Relaxed structures from a DFT study of interstitial O near the interface of SiO2 on the polar faces of 4H-SiC

They can include metastable forms and reference structures, such as a clean host or a free molecule. Learned potentials proposed many of the starting structures, and made any amorphous part.

A periodic cell (C91H8O64Si120), relaxed in HSE06:
283
Lattice="11.0972 0 0 -0.4268 11.089 0 -0.8096 0.6209 25.9901" pbc="T T T"
C 4.056 4.648 0.504
C 3.164 7.64 0.629
C 7.961 1.062 0.737
C 4.931 1.647 0.655
C 0.967 5.315 0.728
C 6.152 6.878 0.707
C 8.271 9.045 0.712
C 10.849 0.127 0.781
C 1.884 2.396 0.768
C 10.011 3.067 0.801
C 7.03 3.906 0.783
C 9.183 6.083 0.808
C 0.18 8.305 0.81
C 5.301 9.833 0.789
C 2.315 10.576 0.768
Si 3.625 2.912 1.238
Si 2.749 5.867 1.173
Si 5.733 5.144 1.295
Si 4.872 8.102 1.335
Si 1.893 8.834 1.348
Si 7.031 10.342 1.277
Si 1.457 0.677 1.39
Si 6.594 2.191 1.356
Si 0.604 3.594 1.392
Si 8.734 4.336 1.395
Si -0.228 6.6 1.44
Si 7.851 7.336 1.353
Si 9.979 9.514 1.387
Si 4.031 11.058 1.369
Si 9.631 1.38 1.507
C 2.749 5.86 3.123
C 6.592 2.168 3.239
C 3.619 2.915 3.163
C 5.725 5.129 3.194
C 7.874 7.336 3.234
C 4.875 8.09 3.217
C 1.904 8.822 3.234
C 7.032 10.33 3.193
C 4.033 11.053 3.245
C 1.468 0.685 3.266
C 9.601 1.404 3.338
C 0.618 3.625 3.267
C 8.734 4.375 3.265
C -0.223 6.589 3.291
C 9.998 9.537 3.264
Si 5.308 3.405 3.841
Si 2.341 4.143 3.82
Si 4.446 6.359 3.82
Si 1.496 7.089 3.849
Si 6.589 8.589 3.833
Si 6.169 0.446 3.863
Si 3.184 1.196 3.859
Si 0.21 1.912 3.923
Si 8.297 2.65 3.889
Si 10.444 4.861 3.89
Si 7.435 5.612 3.852
Si 9.58 7.821 3.888
Si 3.605 9.325 3.866
Si 0.618 10.043 3.882
Si 8.723 10.767 3.901
C 5.313 3.4 5.738
C 2.344 4.145 5.728
C 7.441 5.616 5.74
C 4.452 6.364 5.722
C 1.494 7.093 5.742
C 6.588 8.585 5.731
C 6.168 0.435 5.753
C 3.185 1.192 5.759
C 0.202 1.915 5.794
C 8.297 2.651 5.766
C 10.444 4.868 5.765
C 9.584 7.826 5.767
C 3.606 9.324 5.758
C 0.621 10.048 5.774
C 8.722 10.772 5.779
Si 1.483 0.686 6.402
Si 9.579 1.413 6.381
Si 6.586 2.157 6.371
Si 3.613 2.913 6.381
Si 0.641 3.648 6.374
Si 8.728 4.381 6.364
Si 5.728 5.132 6.351
Si 2.762 5.864 6.375
Si -0.215 6.598 6.364
Si 7.862 7.348 6.355
Si 4.883 8.087 6.366
Si 1.907 8.817 6.386
Si 10.01 9.55 6.396
Si 7.012 10.296 6.394
Si 4.037 11.045 6.391
C 9.578 1.411 8.25
C 6.583 2.15 8.25
C 0.646 3.649 8.249
C 8.734 4.381 8.237
C 5.727 5.138 8.23
C -0.21 6.605 8.237
C 7.86 7.358 8.228
C 1.483 0.69 8.291
C 3.615 2.911 8.277
C 2.758 5.865 8.27
C 4.885 8.086 8.26
C 1.908 8.819 8.275
C 10.012 9.558 8.277
C 7.012 10.3 8.284
C 4.036 11.043 8.29
Si 10.041 3.127 8.838
Si 6.994 3.885 8.818
Si 9.162 6.141 8.809
Si 7.876 0.939 8.907
Si 4.886 1.68 8.931
Si 1.912 2.424 8.917
Si 4.035 4.636 8.904
Si 1.053 5.367 8.901
Si 6.164 6.856 8.88
Si 3.188 7.587 8.91
Si 0.199 8.324 8.895
Si 8.298 9.07 8.899
Si 5.307 9.802 8.925
Si 2.333 10.541 8.92
Si -0.661 11.289 8.904
C 10.053 3.115 10.696
C 6.99 3.882 10.662
C 9.158 6.151 10.652
C 7.88 0.945 10.812
C 1.913 2.435 10.819
C 4.041 4.646 10.805
C 1.048 5.362 10.807
C 6.165 6.857 10.775
C 3.19 7.584 10.814
C 0.195 8.317 10.781
C 8.299 9.074 10.792
C 5.305 9.797 10.835
C 2.331 10.537 10.815
C -0.661 11.3 10.793
C 4.887 1.691 10.855
Si 8.737 4.385 11.072
Si 1.48 0.701 11.404
Si 9.589 1.448 11.443
Si 6.621 2.204 11.423
Si 0.602 3.64 11.446
Si 5.777 5.119 11.373
Si 2.757 5.864 11.447
Si -0.265 6.582 11.375
Si 7.88 7.328 11.376
Si 1.897 8.802 11.424
Si 10.021 9.569 11.391
Si 7.02 10.304 11.436
Si 3.604 2.947 11.478
Si 4.89 8.066 11.471
Si 4.03 11.039 11.467
C 8.753 4.381 12.792
C 1.498 0.707 13.26
C 6.684 2.267 13.335
C 5.838 5.092 13.252
C -0.317 6.539 13.265
C 7.892 7.307 13.269
C 1.837 8.741 13.297
C 10.037 9.588 13.262
C 7.015 10.308 13.323
C 9.584 1.474 13.418
C 3.582 3.038 13.422
C 0.559 3.641 13.398
C 2.761 5.882 13.352
C 4.912 7.989 13.411
C 4.104 11.309 13.357
Si 8.383 2.932 13.847
Si 10.194 4.816 13.824
Si 7.649 5.468 13.774
Si 9.59 7.841 13.825
Si 6.269 0.573 13.937
Si 3.149 1.323 13.94
Si 5.373 3.44 13.934
Si 4.556 6.243 13.923
Si 1.354 7.033 13.899
Si 0.656 10.066 13.884
Si 8.736 10.791 13.922
Si 0.221 1.884 13.991
Si 2.233 4.232 14.025
Si 6.641 8.55 13.963
Si 3.446 8.829 14.203
O 3.854 10.353 14.4
C 8.73 4.439 15.112
H 1.173 7.025 15.35
O 6.185 0.577 15.547
O 9.539 7.953 15.456
O 0.768 10.239 15.52
O 2.928 1.22 15.569
O 5.539 3.587 15.568
O 1.972 4.447 15.648
O 4.742 6.069 15.556
O 6.988 8.573 15.588
O 8.746 10.518 15.551
O 0.395 1.64 15.652
O 3.15 8.386 15.724
Si 8.49 9.009 16.113
Si 1.567 0.587 16.204
H 8.714 4.472 16.198
Si 5.152 4.83 16.525
Si 6.212 0.739 17.133
H 10.391 1.728 17.09
Si 2.349 4.948 17.144
Si 2.96 8.015 17.277
O 7.456 1.725 17.4
O 3.854 4.422 17.399
O 2.312 6.542 17.357
O 4.882 1.464 17.729
O 6.226 5.222 17.66
O 8.765 8.942 17.677
O 5.945 10.341 17.785
O 1.294 11.466 17.798
O 4.441 8.085 17.906
O 10.038 1.533 17.967
O 1.983 8.996 18.108
O 1.452 4.296 18.315
Si 8.629 2.14 18.414
O 8.724 3.767 18.496
Si 5.538 9.014 18.63
O 8.963 6.474 18.723
Si 8.393 7.983 18.917
Si 1.478 10.295 18.935
O 6.78 8.042 18.978
Si 4.574 2.165 19.161
Si 5.875 4.995 19.264
O 3.012 2.49 19.393
O 5.476 3.448 19.455
Si 8.71 5.055 19.478
Si 1.864 3.565 19.708
H 4.83 5.894 19.746
O 0.062 10.082 19.671
O 8.208 1.464 19.819
O 4.922 9.503 20.028
O 7.232 5.202 20.122
O 2.554 10.606 20.129
O 9.036 8.622 20.24
O 5.041 1.085 20.256
O 0.523 2.878 20.298
O 9.812 4.809 20.628
Si 4.091 10.714 20.668
Si 10.085 9.704 20.816
O 2.39 4.611 20.863
Si 8.668 1.158 21.323
Si -0.526 3.563 21.338
O 9.246 10.976 21.356
O 9.5 2.466 21.807
O 1.057 6.684 21.753
O -0.233 9.002 22.049
O 7.333 0.919 22.222
Si 1.644 5.229 22.169
O 4.505 10.66 22.234
O 0.397 4.22 22.517
Si 0.204 7.63 22.752
Si 5.606 11.517 23.075
O 9.978 6.795 23.215
O 2.541 5.487 23.492
O 5.205 1.565 23.838
O 1.158 7.925 24.032
O 8.829 4.476 24.127
O 4.135 3.711 24.242
O 5.071 6.013 24.317
O 3.934 8.206 24.281
O 6.677 8.26 24.299
O 2.373 10.133 24.346
O 6.151 10.659 24.317
O 2.617 1.603 24.383
O 9.765 2.051 24.355
O 8.702 10.399 24.358
O -0.007 11.26 24.352
Si 9.594 5.889 24.488
Si 3.681 5.184 24.606
Si 4.075 2.215 24.761
Si 5.315 7.532 24.831
Si 2.438 8.579 24.77
Si 7.311 9.688 24.851
Si 1.493 11.339 24.917
Si 9.629 11.644 24.911
Si 8.794 3.139 25.07
O -0.096 5.682 25.307
O 7.443 2.161 25.352
O 8.56 6.781 25.367
H 0.991 3.025 25.664
H 6.251 4.513 25.679
H -0.65 8.883 25.706
H 4.462 10.466 25.687

A periodic cell (C91H8O64Si120, charge -1, net moment 1 μB), relaxed in HSE06:
283
Lattice="11.0972 0 0 -0.4268 11.089 0 -0.8096 0.6209 25.9901" pbc="T T T"
C 4.05 4.633 0.512
C 3.159 7.621 0.637
C 7.954 1.046 0.738
C 4.924 1.632 0.654
C 0.96 5.297 0.728
C 6.145 6.861 0.71
C 8.264 9.029 0.711
C 10.842 0.111 0.774
C 1.878 2.378 0.765
C 10.005 3.05 0.797
C 7.021 3.888 0.783
C 9.174 6.066 0.807
C 0.173 8.287 0.81
C 5.295 9.814 0.787
C 2.309 10.558 0.766
Si 3.617 2.895 1.244
Si 2.741 5.849 1.182
Si 5.726 5.127 1.304
Si 4.866 8.084 1.343
Si 7.023 10.325 1.28
Si 1.451 0.659 1.391
Si 6.586 2.174 1.36
Si 0.599 3.576 1.394
Si 8.726 4.318 1.395
Si -0.236 6.581 1.442
Si 7.844 7.319 1.357
Si 1.885 8.816 1.354
Si 9.973 9.497 1.387
Si 4.025 11.041 1.371
Si 9.623 1.363 1.507
C 2.74 5.838 3.127
C 6.58 2.148 3.238
C 3.609 2.895 3.165
C 5.715 5.109 3.199
C 7.863 7.316 3.234
C 4.866 8.069 3.22
C 1.895 8.802 3.234
C 7.022 10.31 3.192
C 4.024 11.033 3.244
C 1.459 0.664 3.263
C 9.59 1.385 3.334
C 0.61 3.604 3.263
C 8.722 4.355 3.26
C -0.233 6.567 3.29
C 9.989 9.518 3.26
Si 2.33 4.122 3.829
Si 4.436 6.339 3.831
Si 6.58 8.569 3.841
Si 6.159 0.426 3.867
Si 3.174 1.175 3.864
Si 0.2 1.891 3.925
Si 8.283 2.631 3.889
Si 5.296 3.384 3.85
Si 10.433 4.836 3.891
Si 7.425 5.592 3.858
Si 1.487 7.067 3.855
Si 9.569 7.8 3.89
Si 3.596 9.304 3.872
Si 0.608 10.022 3.886
Si 8.713 10.746 3.901
C 5.297 3.378 5.744
C 2.332 4.121 5.734
C 7.428 5.593 5.742
C 4.441 6.341 5.729
C 1.482 7.067 5.741
C 6.576 8.563 5.734
C 6.157 0.414 5.751
C 3.173 1.169 5.758
C 0.189 1.891 5.789
C 8.277 2.631 5.758
C 10.429 4.835 5.758
C 9.572 7.801 5.762
C 3.597 9.301 5.757
C 0.61 10.024 5.77
C 8.709 10.751 5.772
Si 1.471 0.663 6.408
Si 9.559 1.397 6.372
Si 6.57 2.135 6.38
Si 3.598 2.888 6.397
Si 0.628 3.62 6.384
Si 8.713 4.356 6.37
Si 5.716 5.109 6.366
Si 2.75 5.841 6.391
Si -0.23 6.563 6.357
Si 7.852 7.325 6.364
Si 4.871 8.065 6.38
Si 1.897 8.793 6.393
Si 9.997 9.526 6.397
Si 7.002 10.275 6.4
Si 4.025 11.023 6.396
C 9.55 1.402 8.224
C 8.714 4.354 8.239
C 5.712 5.111 8.242
C -0.227 6.556 8.211
C 7.849 7.332 8.232
C 1.467 0.665 8.285
C 6.563 2.126 8.256
C 3.598 2.881 8.289
C 0.635 3.618 8.254
C 2.748 5.84 8.281
C 4.872 8.063 8.27
C 1.897 8.791 8.269
C 10 9.531 8.267
C 7.001 10.28 8.284
C 4.022 11.018 8.283
Si 10.026 3.105 8.843
Si 6.977 3.856 8.835
Si 9.151 6.11 8.815
Si 7.86 0.921 8.912
Si 4.866 1.647 8.948
Si 1.894 2.387 8.948
Si 4.019 4.604 8.925
Si 1.041 5.335 8.91
Si 6.152 6.833 8.894
Si 3.171 7.567 8.94
Si 0.186 8.269 8.869
Si 8.289 9.046 8.905
Si 5.296 9.784 8.932
Si 2.316 10.516 8.925
Si -0.693 11.283 8.88
C 10.038 3.11 10.701
C 6.971 3.847 10.682
C 9.143 6.11 10.658
C 0.166 8.192 10.704
C -0.753 11.341 10.718
C 7.853 0.933 10.82
C 1.893 2.384 10.845
C 4.031 4.603 10.826
C 1.05 5.318 10.815
C 6.159 6.832 10.786
C 3.175 7.572 10.837
C 8.291 9.047 10.791
C 5.306 9.786 10.834
C 2.353 10.527 10.793
C 4.868 1.65 10.873
Si 8.718 4.357 11.085
Si 10.06 9.553 11.35
Si 9.563 1.445 11.431
Si 6.588 2.167 11.448
Si 5.763 5.095 11.385
Si -0.267 6.533 11.369
Si 7.883 7.306 11.376
Si 7.023 10.281 11.435
Si 1.415 0.614 11.476
Si 3.582 2.892 11.505
Si 0.604 3.604 11.459
Si 2.758 5.847 11.454
Si 4.884 8.062 11.469
Si 1.819 8.812 11.492
Si 4.014 10.997 11.496
O 0.48 9.982 12.153
C 8.744 4.345 12.808
C 5.831 5.088 13.264
C -0.265 6.531 13.28
C 7.916 7.267 13.274
C 7.024 10.292 13.329
C 1.518 0.789 13.364
C 9.596 1.476 13.435
C 6.628 2.185 13.38
C 0.566 3.646 13.424
C 2.801 5.841 13.36
C 4.952 8.053 13.415
C 1.972 8.722 13.415
C 9.934 9.544 13.35
C 4.023 10.985 13.428
C 3.61 2.938 13.471
Si 10.201 4.804 13.832
Si 7.645 5.442 13.781
Si 9.612 7.779 13.848
Si 8.363 2.893 13.867
Si 4.568 6.298 13.917
Si 1.448 7.038 13.932
Si 0.69 10.068 13.893
Si 8.713 10.824 13.946
Si 6.169 0.438 13.963
Si 3.185 1.187 14.009
Si 0.242 1.908 14.042
Si 5.364 3.427 13.955
Si 2.265 4.193 14.041
Si 6.689 8.528 13.951
Si 3.604 9.198 14.084
C 8.724 4.421 15.123
H 1.225 7.016 15.375
O 9.552 7.927 15.481
O 6.086 0.457 15.585
O 2.986 1.073 15.648
O 5.534 3.634 15.592
O 4.807 6.162 15.551
O 7.015 8.562 15.585
O 0.71 10.23 15.566
O 8.736 10.53 15.575
O 0.422 1.68 15.714
O 2.031 4.474 15.668
O 3.424 8.975 15.724
Si 8.509 9.005 16.113
Si 1.551 0.565 16.236
H 8.707 4.463 16.208
Si 5.206 4.918 16.514
Si 6.234 0.746 17.147
H 10.426 1.732 17.12
Si 2.43 5.14 17.092
O 2.473 6.755 17.104
Si 3.108 8.251 17.145
O 7.465 1.77 17.337
O 3.909 4.579 17.418
O 6.292 5.283 17.651
O 8.771 8.947 17.685
O 4.91 1.458 17.767
O 1.249 11.508 17.846
O 4.544 8.164 17.876
O 6.074 10.399 17.862
O 10.029 1.539 17.982
O 2.098 9.093 18.094
O 1.532 4.599 18.329
Si 8.618 2.155 18.394
O 8.727 3.777 18.515
O 8.969 6.48 18.706
Si 5.601 9.074 18.664
Si 8.417 7.99 18.927
Si 1.502 10.331 18.947
O 6.81 8.082 19.062
Si 4.575 2.227 19.152
Si 5.893 5.046 19.24
O 3.016 2.621 19.292
O 5.506 3.493 19.42
Si 8.707 5.076 19.48
Si 1.906 3.724 19.65
H 4.845 5.941 19.721
O 0.098 10.037 19.684
O 8.171 1.471 19.794
O 4.916 9.586 20.022
O 7.235 5.24 20.129
O 0.552 3.018 20.189
O 2.541 10.663 20.171
O 4.975 1.185 20.312
O 9.085 8.59 20.255
O 9.796 4.852 20.646
Si 4.083 10.782 20.684
Si -0.99 9.695 20.82
O 2.447 4.673 20.88
Si 8.683 1.168 21.286
Si -0.497 3.6 21.287
O 9.246 10.974 21.314
O 9.566 2.457 21.734
O 1.052 6.703 21.765
O -0.239 9.019 22.089
O 7.364 0.95 22.224
Si 1.661 5.255 22.176
O 4.527 10.697 22.24
O 0.425 4.22 22.487
Si 0.191 7.634 22.769
Si 5.634 11.546 23.078
O 9.968 6.787 23.219
O 2.534 5.511 23.513
O 5.232 1.588 23.848
O 8.827 4.458 24.121
O 1.138 7.912 24.057
O 4.096 3.701 24.237
O 9.748 2.029 24.335
O 5.07 5.994 24.325
O 3.923 8.181 24.285
O 6.661 8.255 24.299
O 2.367 10.11 24.346
O 6.168 10.665 24.31
O -0.007 11.255 24.348
O 2.63 1.572 24.374
O 8.707 10.373 24.357
Si 9.584 5.874 24.488
Si 3.672 5.178 24.62
Si 4.074 2.206 24.763
Si 5.307 7.516 24.837
Si 2.429 8.559 24.782
Si 7.308 9.677 24.852
Si 1.493 11.32 24.918
Si 9.625 11.628 24.907
Si 8.79 3.12 25.067
O -0.107 5.667 25.307
O 7.44 2.145 25.353
O 8.543 6.761 25.364
H 0.988 3.007 25.662
H 6.239 4.496 25.68
H -0.656 8.864 25.706
H 4.453 10.445 25.685

A periodic cell (C91H8O64Si120, charge -2), relaxed in HSE06:
283
Lattice="11.0972 0 0 -0.4268 11.089 0 -0.8096 0.6209 25.9901" pbc="T T T"
C 4.057 4.635 0.511
C 3.165 7.624 0.637
C 7.962 1.048 0.738
C 4.933 1.634 0.654
C 0.967 5.299 0.73
C 6.152 6.863 0.709
C 8.271 9.031 0.708
C 10.849 0.113 0.775
C 1.885 2.381 0.766
C 10.013 3.053 0.798
C 7.029 3.891 0.782
C 9.182 6.069 0.809
C 0.18 8.289 0.809
C 5.303 9.816 0.786
C 2.316 10.561 0.767
Si 3.625 2.897 1.247
Si 2.749 5.851 1.187
Si 5.733 5.129 1.307
Si 4.874 8.086 1.345
Si 7.031 10.326 1.283
Si 1.458 0.662 1.394
Si 6.595 2.177 1.361
Si 0.607 3.579 1.398
Si 8.734 4.321 1.4
Si -0.228 6.584 1.446
Si 7.851 7.322 1.36
Si 1.892 8.818 1.357
Si 9.98 9.499 1.389
Si 4.033 11.043 1.374
Si 9.63 1.366 1.51
C 2.749 5.841 3.127
C 6.59 2.152 3.236
C 3.618 2.898 3.164
C 5.724 5.112 3.198
C 7.872 7.319 3.233
C 4.876 8.071 3.219
C 1.903 8.804 3.233
C 7.033 10.312 3.19
C 4.034 11.036 3.242
C 1.467 0.667 3.262
C 9.6 1.388 3.334
C 0.618 3.607 3.264
C 8.732 4.358 3.261
C -0.224 6.57 3.29
C 9.997 9.52 3.259
Si 2.339 4.125 3.834
Si 4.445 6.341 3.836
Si 6.589 8.572 3.846
Si 6.172 0.429 3.867
Si 3.183 1.178 3.866
Si 0.209 1.894 3.93
Si 8.294 2.635 3.894
Si 5.306 3.387 3.854
Si 10.442 4.84 3.897
Si 7.434 5.595 3.864
Si 1.495 7.07 3.86
Si 9.578 7.803 3.896
Si 3.605 9.306 3.874
Si 0.617 10.025 3.89
Si 8.724 10.749 3.907
C 6.175 0.418 5.743
C 5.308 3.381 5.743
C 2.341 4.124 5.734
C 7.437 5.597 5.744
C 4.449 6.344 5.729
C 1.491 7.07 5.74
C 6.587 8.566 5.734
C 3.184 1.172 5.754
C 0.199 1.895 5.789
C 8.29 2.635 5.759
C 10.439 4.84 5.76
C 9.581 7.805 5.764
C 3.607 9.303 5.753
C 0.62 10.027 5.769
C 8.722 10.753 5.772
Si 1.48 0.666 6.414
Si 9.571 1.399 6.383
Si 6.583 2.138 6.384
Si 3.608 2.89 6.401
Si 0.637 3.623 6.392
Si 8.723 4.36 6.378
Si 5.725 5.112 6.371
Si 2.758 5.844 6.397
Si -0.221 6.568 6.368
Si 7.862 7.33 6.374
Si 4.881 8.068 6.385
Si 1.906 8.795 6.399
Si 10.009 9.53 6.409
Si 7.017 10.278 6.408
Si 4.045 11.028 6.388
C 9.563 1.402 8.229
C 8.724 4.358 8.241
C 5.72 5.115 8.242
C -0.218 6.564 8.217
C 7.859 7.337 8.236
C 1.478 0.667 8.281
C 6.578 2.13 8.254
C 3.607 2.884 8.286
C 0.642 3.621 8.257
C 2.754 5.842 8.281
C 4.883 8.067 8.267
C 1.907 8.795 8.265
C 10.011 9.534 8.27
C 7.019 10.282 8.285
C 4.052 11.026 8.254
Si 6.987 3.86 8.839
Si 9.16 6.116 8.827
Si 7.873 0.922 8.922
Si 4.88 1.65 8.945
Si 10.034 3.105 8.853
Si 4.025 4.607 8.929
Si 1.046 5.34 8.921
Si 6.161 6.837 8.901
Si 3.18 7.572 8.945
Si 0.193 8.28 8.893
Si 8.306 9.05 8.931
Si 5.312 9.788 8.931
Si 2.353 10.526 8.905
Si -0.681 11.278 8.902
Si 1.903 2.388 8.954
C -0.324 0.256 10.732
C 10.038 3.111 10.706
C 6.976 3.852 10.681
C 9.145 6.113 10.666
C 0.172 8.19 10.72
C 2.435 10.551 10.729
C 7.858 0.933 10.825
C 1.898 2.385 10.841
C 4.032 4.606 10.824
C 1.048 5.319 10.821
C 6.163 6.833 10.787
C 3.182 7.574 10.831
C 8.313 9.05 10.806
C 5.329 9.784 10.828
C 4.886 1.662 10.865
Si 8.722 4.361 11.092
Si 9.568 1.44 11.447
Si 6.596 2.171 11.449
Si 5.763 5.097 11.385
Si -0.267 6.542 11.386
Si 7.887 7.316 11.389
Si 7.039 10.273 11.444
Si 1.447 0.575 11.462
Si 3.582 2.889 11.499
Si 0.607 3.599 11.461
Si 2.756 5.854 11.453
Si 4.884 8.064 11.465
Si 1.83 8.861 11.477
Si 10.104 9.568 11.454
Si 4.04 11.003 11.473
O 0.624 10.026 12.054
C 8.731 4.338 12.813
C 5.814 5.08 13.265
C -0.296 6.542 13.297
C 7.889 7.254 13.286
C 6.995 10.288 13.336
C 1.493 0.795 13.355
C 9.575 1.456 13.448
C 6.616 2.181 13.379
C 0.549 3.646 13.424
C 2.785 5.835 13.357
C 4.93 8.049 13.412
C 1.951 8.711 13.408
C 9.893 9.534 13.366
C 4.007 10.983 13.412
C 3.596 2.928 13.465
Si 10.186 4.81 13.834
Si 7.629 5.436 13.781
Si 0.615 10.051 13.82
Si 8.354 2.88 13.869
Si 5.348 3.418 13.948
Si 4.549 6.295 13.909
Si 1.426 7.039 13.925
Si 9.569 7.811 13.876
Si 6.149 0.43 13.953
Si 3.158 1.171 13.994
Si 0.221 1.901 14.032
Si 2.251 4.184 14.03
Si 6.665 8.523 13.954
Si 8.695 10.773 13.968
Si 3.573 9.198 14.069
C 8.707 4.413 15.124
H 1.222 7.006 15.371
O 4.787 6.156 15.549
O 9.506 7.896 15.523
O 0.677 10.215 15.526
O 6.062 0.456 15.581
O 2.971 1.052 15.636
O 5.516 3.625 15.589
O 6.98 8.557 15.593
O 8.68 10.536 15.616
O 0.404 1.671 15.71
O 2.028 4.463 15.665
O 3.416 8.976 15.72
Si 8.477 9.001 16.124
Si 1.528 0.534 16.198
H 8.688 4.459 16.209
Si 5.191 4.911 16.504
Si 6.216 0.741 17.136
H 10.421 1.715 17.09
Si 2.422 5.135 17.081
O 2.466 6.749 17.107
Si 3.098 8.246 17.13
O 7.445 1.768 17.34
O 3.899 4.575 17.423
O 6.278 5.275 17.647
O 8.733 8.953 17.704
O 4.894 1.456 17.763
O 1.228 11.486 17.819
O 4.531 8.156 17.872
O 6.051 10.4 17.87
O 10.024 1.555 17.963
O 2.092 9.078 18.097
O 1.522 4.599 18.325
Si 8.611 2.152 18.379
O 8.708 3.774 18.523
O 8.946 6.479 18.72
Si 5.58 9.069 18.662
Si 8.392 7.99 18.937
Si 1.487 10.324 18.925
Si 4.556 2.223 19.144
O 6.785 8.079 19.087
Si 5.87 5.042 19.231
O 2.995 2.61 19.291
O 5.481 3.491 19.426
Si 8.682 5.072 19.484
Si 1.892 3.72 19.64
H 4.825 5.941 19.712
O 0.085 10.026 19.674
O 8.178 1.464 19.786
O 4.889 9.579 20.021
O 7.208 5.233 20.13
O 0.534 3.023 20.185
O 2.519 10.668 20.16
O 4.959 1.184 20.308
O 9.069 8.582 20.269
O 9.769 4.85 20.656
Si 4.06 10.782 20.674
Si -0.996 9.688 20.814
O 2.438 4.662 20.877
Si 8.68 1.162 21.277
Si -0.513 3.601 21.285
O 9.245 10.969 21.316
O 9.558 2.451 21.737
O 1.055 6.699 21.765
O -0.237 9.017 22.084
O 7.357 0.942 22.211
Si 1.656 5.247 22.173
O 4.51 10.699 22.234
O 0.414 4.22 22.485
Si 0.197 7.635 22.767
Si 5.627 11.54 23.066
O 9.974 6.789 23.221
O 2.533 5.498 23.511
O 5.235 1.584 23.848
O 8.834 4.461 24.124
O 1.147 7.914 24.052
O 4.108 3.702 24.238
O 9.759 2.034 24.338
O 5.07 5.998 24.32
O 3.929 8.186 24.285
O 6.667 8.254 24.298
O 2.371 10.112 24.347
O 6.167 10.658 24.296
O -0.001 11.256 24.349
O 2.635 1.576 24.376
O 8.709 10.381 24.355
Si 9.591 5.876 24.491
Si 3.674 5.176 24.62
Si 4.082 2.206 24.765
Si 5.312 7.518 24.839
Si 2.436 8.562 24.784
Si 7.311 9.679 24.849
Si 1.498 11.323 24.921
Si 9.631 11.632 24.909
Si 8.799 3.123 25.071
O -0.099 5.671 25.307
O 7.449 2.146 25.352
O 8.549 6.762 25.365
H 0.995 3.011 25.662
H 6.249 4.501 25.679
H -0.649 8.866 25.705
H 4.462 10.447 25.684
